Computed values

We ran HSE06 on the H interstitial in zinc-blende gallium arsenide (F-43m, #216) (charge 0, spin 1/2, about C3v symmetry, nucleus: As with 4 Ga at 2.43 to 2.45 Å, 4.58 Å from the atom with the most spin, mean of 3 alike) (remark: this charge is never the stable one; the isotropic part lacks core polarization; in a test radical the isotropic part was over 25% off the all-electron value) and found that its principal ⁷⁵As hyperfine value (smallest in size) is 34.8 MHz, its principal ⁷⁵As hyperfine value (middle in size) is 36.7 MHz and its principal ⁷⁵As hyperfine value (largest in size) is 59.0 MHz.